First-principles data

optB88-vdW//r2SCAN+rVV10 predicts that the reaction HfCl4 → HfCl3* + Cl* at a full inhibitor layer of aniline (bound by aniline → C6H6N* + ½ H2; 4.0 per nm²), less one molecule per cell, on Ru(0001), with a quarter layer of O in hcp hollows (2×2) (1.76 nm² cell) (remark: not checked against measurements; from a constrained structure, not a true saddle) has a transition-state energy (relative to the separated reactants) of -1.86 eV, an activation barrier (from the adsorbed state) of 0.19 eV and a shift of the transition-state energy by the inhibitor (inhibited less uninhibited surface, each at its best site) of 0.04 eV. rev-vdW-DF2//r2SCAN+rVV10 gives the reaction O-H* + Ru(tmm)(CO)3 → O-Ru(CO)3(tmm·H)* (Ru(tmm)(CO)3 = tricarbonyl(trimethylenemethane)ruthenium) at a full inhibitor layer of phenylphosphonic acid (bound by PhPO3H2 + OH* → PC6H6O3* + H2O; 3.4 per nm²) on OH-terminated amorphous SiO2 (4.1 OH nm⁻²) (1.45 nm² cell) (remark: not checked against measurements; a surface atom is drawn up, over an unknown barrier; from a constrained structure, not a true saddle; one patch of a glass that a learned potential made; the slab has a lower form) a transition-state energy (relative to the separated reactants) of 4.65 eV, an activation barrier (from the adsorbed state) of 5.15 eV and a shift of the transition-state energy by the inhibitor (inhibited less uninhibited surface, each at its best site) of 4.41 eV. r2SCAN+rVV10 predicts that the reaction HfCp(NMe2)3 → Hf(C5H5)(NMe2)2* + NMe2* (HfCp(NMe2)3 = (cyclopentadienyl)tris(dimethylamido)hafnium) at a full inhibitor layer of 1-octanethiol (bound by OctSH → C8H17S* + ½ H2; 6.1 per nm²), less one molecule per cell, on bare tungsten(110) (1.48 nm² cell) (remark: not checked against measurements; from a constrained structure, not a true saddle; the inhibitors move aside, over an unknown barrier) has a transition-state energy (relative to the separated reactants) of 8.14 eV, an activation barrier (from the adsorbed state) of 8.74 eV and a shift of the transition-state energy by the inhibitor (inhibited less uninhibited surface, each at its best site) of 11.11 eV. r2SCAN+rVV10 gives the reaction O-[C3H9Si]* + HfCp(OMe)3 → O-Hf(C5H5)(OMe)2* + [C3H9Si]OMe (HfCp(OMe)3 = (cyclopentadienyl)trimethoxohafnium) at a full inhibitor layer of (dimethylamino)trimethylsilane (bound by SiMe3(NMe2) + H* → SiC3H9* + C2H7N; 2.5 per nm²) on OH-terminated amorphous HfO2 (6.7 OH nm⁻²) (1.19 nm² cell) (remark: not checked against measurements; from a constrained structure, not a true saddle; one patch of a glass that a learned potential made) a transition-state energy (relative to the separated reactants) of 0.30 eV and an activation barrier (from the adsorbed state) of 1.20 eV. rev-vdW-DF2//r2SCAN+rVV10 gives the reaction [C4H9S]* + SiH3(NSi2H6) → NSi2H6* + [C4H9S]SiH3 at a full inhibitor layer of butanethiol (bound by BuSH → C4H9S* + ½ H2; 6.1 per nm²), less one molecule per cell, on bare copper(111) (1.48 nm² cell) (remark: not checked against measurements; an unconfirmed saddle; other bonds change too) a transition-state energy (relative to the separated reactants) of 1.89 eV and an activation barrier (from the adsorbed state) of 2.30 eV. optB88-vdW//r2SCAN+rVV10 predicts that the reaction [C4H7O2]* + Mo(CO)6 → [C4H7O2]Mo(CO)5* + CO at a full inhibitor layer of butanoic acid (bound by nPrCOOH → C4H7O2* + ½ H2; 5.6 per nm²) on bare TiN(100) (1.78 nm² cell) (remark: not checked against measurements; from a constrained structure, not a true saddle) has a transition-state energy (relative to the separated reactants) of 5.71 eV and an activation barrier (from the adsorbed state) of 6.32 eV. r2SCAN+rVV10 predicts that the reaction MoCl5 → MoCl4* + Cl* at a full inhibitor layer of 3-hexyne (bound by hexyne + H* → C6H11*; 2.8 per nm²), less one molecule per cell, on w-CoO(0001) with a bridging OH density of 5.7 × 10¹⁴ cm⁻² (Co native oxide model) (1.40 nm² cell) (remark: not checked against measurements) has a transition-state energy (relative to the separated reactants) of -2.85 eV, an activation barrier (from the adsorbed state) of 0.28 eV and a shift of the transition-state energy by the inhibitor (inhibited less uninhibited surface, each at its best site) of 1.23 eV. optB88-vdW//r2SCAN+rVV10 predicts that the reaction MoF6 → MoF5* + F* at a full inhibitor layer of butanal (bound by butanal → C4H7O* + ½ H2; 5.9 per nm²), less one molecule per cell, on bare molybdenum(110) (1.54 nm² cell) (remark: not checked against measurements; other bonds change too; the inhibitors move aside, over an unknown barrier; the top may be a constrained point on the way into the layer) has a transition-state energy (relative to the separated reactants) of -1.24 eV and a shift of the transition-state energy by the inhibitor (inhibited less uninhibited surface, each at its best site) of 1.51 eV. RPBE//r2SCAN+rVV10 gives the reaction Ru(EtCp)(NC4H4) → Ru(EtCp)* + NC4H4* (Ru(EtCp)(NC4H4) = (ethylcyclopentadienyl)(pyrrolyl)ruthenium) on bare TaN(100), cubic phase, distorted (1.54 nm² cell) (remark: r2SCAN+rVV10 missed its lab check on barriers; a higher saddle may lie on the way; a structure isn't fully relaxed; its electronic state is in doubt; the ideal slab's distortion is peculiar to this cell) a transition-state energy (relative to the separated reactants) of -0.37 eV.